| Formula | Symmetry | Method | Result |
|---|---|---|---|
| hexagonal Ti₂Mn₃Al | P6₃/mmc | DFT-r2SCAN | volume 14.6 Å³/atom |
| monoclinic BiGaO₃ | Pm | optB86b-vdW | density 8.24 g/cm³ |
| orthorhombic Ba₂Sr₃(BO₃)₃Cl | C222₁ | DFT-r2SCAN | shear modulus 29 GPa; Young's modulus 78 GPa |
| tetragonal BaNi₂Cu₂Au₂ZnSn₂ | I4/mmm | DFT-r2SCAN | net moment 0.00 μB/atom |